Computed values

Q: What does r2SCAN meta-GGA give for the (112̄0) face of GaIn₃N₄ [R3̄m, rhombohedral] (film thickness 8.0 Å)?
A: The work function is 4.53 eV.